{"compound": "an O vacancy with added H near the interface of SiO2 on Si(001) (model 3)", "system": "0.3 Å into the Si from interface 1", "method": "r²SCAN", "remark": "one site in one model; shallow levels aren't counted", "preferred charge state for a Fermi level at the Si valence-band edge [e]": 1, "thermodynamically stable charge state for E_F at the Si CBM [e]": -1}